[GGA-PBEsol] monoclinic ordered CoGe0.5Si0.5 (space group P21, no. 4), neutral vacant germanium site (Va_Ge) (next to 7 Co, 3 Ge and 3 Si), 32-atom cell, from the pure elements: formation energy = 2.01 eV
[LDA] Zr2S3Se (space group P3m1), neutral Se vacancy, 24-atom cell, from the pure elements (remark: doubtful: it includes the strain energy of another functional's geometry): formation energy = 3.29 eV
[MACE-MPA-0 (machine-learned potential)] rhombohedral ordered Cs0.5K0.5Br (space group R-3m, no. 166), neutral oxygen in an interstitial position (O_i), 28-atom cell, from the pure elements: formation energy = 0.64 eV
[GGA-PBE] alpha-Ge3N4, neutral vacant germanium site (Va_Ge) (site 1 of 2), 28-atom cell, Ge-rich (remark: doubtful: it includes the strain energy of another functional's geometry): formation energy = 8.97 eV